{"compound": "SrPbNb2O6", "space_group": "P4/mmm", "method": "r²SCAN", "average volume per atom [Å³ per atom]": 13.3}
{"compound": "VNbCP", "space_group": "P-6m2", "method": "PET-MAD-S 1.6 (machine-learned potential)", "heat of formation [eV atom⁻¹]": -0.83}
{"compound": "ZnSiN2", "space_group": "P3m1", "method": "GGA-PBE", "bulk elastic modulus [GPa]": 155}
{"compound": "SiGe5P8", "space_group": "Pm", "method": "PET-MAD-S 1.6 (machine-learned potential)", "min. optical phonon freq. at Γ (imag. as negative) [cm⁻¹]": -127.5}
{"compound": "ScLaSi2O7", "space_group": "C2", "method": "PBE0", "calculated minimum direct energy gap [eV]": 7.491}
{"compound": "zinc-blende ZnSe", "space_group": "F-43m", "system": "(111) biaxial strain, ε∥ = +2%, ε⊥ = 0", "method": "WC", "total energy per atom referenced to zero strain [meV/atom]": 6.538}
{"compound": "SnSi5", "space_group": "P3m1", "method": "r²SCAN", "crystal density [g cm⁻³]": 3.214, "mean nearest-neighbour distance [Å]": 2.386, "unit-cell parameter a [Å]": 3.975, "lattice parameter c [Å]": 9.784, "mean Sn-site bond distance (CN = 4) [Å]": 2.530}
{"compound": "RuNiAl2", "space_group": "Pmmm", "system": "P4/mmm order with 33% unlike pairs", "method": "GGA-PBEsol", "density of states within about 0.4 eV of the Fermi energy [states/eV per atom]": 0.380, "configurational energy (Cmmm ordering taken as zero) [meV/atom]": 22.18}
{"compound": "Ga4P2SbAs", "space_group": "Cm", "system": "(001)-plane biaxial strain: -1.2%", "method": "GGA-PBEsol", "unit-cell parameter a [Å]": 14.67, "lattice parameter b [Å]": 3.944, "lattice parameter c [Å]": 6.930, "crystal density [g cm⁻³]": 4.998, "mean nearest-neighbour distance [Å]": 2.397, "distance from phosphorus to the closest atom in its first coordination shell [Å]": 2.340}
{"compound": "Mo3ReS8", "space_group": "Pmm2", "system": "(010)-plane biaxial strain: -1%", "method": "rev-vdW-DF2", "density of states within about 0.4 eV of the Fermi energy [states/eV per atom]": 0.244, "total energy per atom referenced to zero strain [meV/atom]": 2.688, "average in-plane stress (σxx + σyy)/2 (tensile > 0) [GPa]": -2.333}
{"compound": "Hg2MgTe3", "space_group": "Imm2", "method": "GGA-PBE", "crystal density [g cm⁻³]": 6.200, "mean nearest-neighbour distance [Å]": 2.841, "unit-cell parameter a [Å]": 4.696, "lattice parameter b [Å]": 14.01, "lattice parameter c [Å]": 6.580, "mean Mg-site bond distance (CN = 4) [Å]": 2.824}
{"compound": "Ta3NbO10", "space_group": "Pm", "system": "shear strain of +4.5% between the [100] and [001] directions", "method": "GGA-PBE", "remark": "doubtful: the differences between the cells may be largely numerical noise or rounding", "hole effective mass mh* harmonically averaged over directions [m0]": 2.157}
{"compound": "Pt3TeO6", "space_group": "R3", "system": "fixed Ni3TeO6 cell", "method": "GGA-PBEsol", "mean nearest-neighbour distance [Å]": 2.001, "mean Pt-site bond distance (CN = 6) [Å]": 2.109}
{"compound": "Hf2ZrS6", "space_group": "R-3", "system": "+2.25% biaxial strain in the (0001) plane", "method": "GGA-PBE", "calculated minimum direct energy gap [eV]": 1.574}
{"compound": "Li2AlGa2As", "space_group": "P3m1", "system": "(10-10) biaxial strain, ε∥ = +3%, ε⊥ = 0", "method": "PET-OMat-S (machine-learned potential)", "total energy per atom referenced to zero strain [meV/atom]": 10.32, "average in-plane stress (σxx + σyy)/2 (tensile > 0) [GPa]": 2.851}
{"compound": "Na2TaSbO6", "space_group": "R-3", "method": "SevenNet-l3i5 (machine-learned potential)", "Hill shear modulus [GPa]": 74.73, "E_VRH [GPa]": 190.6, "elastic stiffness coefficient c11 [GPa]": 264.1, "elastic stiffness coefficient c12 [GPa]": 78.16, "elastic stiffness coefficient c13 [GPa]": 87.08, "elastic stiffness coefficient c33 [GPa]": 239.3}
{"compound": "lithium strontium orthosilicate (Li2SrSiO4)", "space_group": "P3_121", "method": "mBJ", "electron effective mass [m0]": 0.70}
{"compound": "Pd4Se", "space_group": "P-42_1c", "system": "uniaxially strained by +0.5% along [001]", "method": "GGA-PBE", "density of states within about 0.2 eV of the Fermi energy [states/eV per atom]": 0.492, "total energy per atom referenced to zero strain [meV/atom]": 0.088, "uniaxial stress (tension positive) [GPa]": 0.356}
{"compound": "Y3Sc2AlN6", "space_group": "P3m1", "system": "P3m1 order with 29% unlike pairs", "method": "GGA-PBE", "average volume per atom [Å³ per atom]": 12.6}
{"compound": "LiCrAsBr", "space_group": "P3m1", "system": "fixed LiCrAsI cell", "method": "MACE-MPA-0 (machine-learned potential)", "min. optical phonon freq. at Γ (imag. as negative) [cm⁻¹]": 63.47}
{"compound": "Ge2Sb2S5", "space_group": "Cm", "system": "(001) biaxial strain, ε∥ = +2%, ε⊥ = 0", "method": "GGA-PBEsol", "remark": "doubtful: the gap is so narrow that the bands may be crossed or inverted", "calculated E_gap [eV]": 0.09}
{"compound": "SnGe2Te3", "space_group": "I4/mmm", "method": "HSE06@PBE", "remark": "doubtful: the step to a band edge, which was taken from another method's bands, may not hold here", "calculated E_gap [eV]": 0.43}
{"compound": "Fe3AuAlB7", "space_group": "Pm", "method": "GGA-PBEsol", "mean Fe-site bond distance (CN = 8) [Å]": 2.094}
{"compound": "HfMoC2", "space_group": "R-3m", "method": "GGA-PBEsol", "density of states within about 0.2 eV of the Fermi energy [states/eV per atom]": 0.310, "avg. Fermi velocity vF [10⁵ m/s]": 5.219}